{"compound": "orthorhombic TiHf2O6", "space_group": "Pbcn, No. 60", "method": "r2SCANh", "net magnetic moment [μB per atom]": 0.00}
{"compound": "rhombohedral SnMn2CdO6", "space_group": "R3, No. 146", "method": "r2SCAN", "net magnetic moment [μB per atom]": 0.80}
{"compound": "monoclinic BiRbSiS4", "space_group": "P21/c, No. 14", "method": "r2SCAN+rVV10", "net magnetic moment [μB per atom]": 0.00}
{"compound": "orthorhombic GaCo6Fe5", "space_group": "Immm, No. 71", "method": "r2SCAN", "net magnetic moment [μB per atom]": 2.07}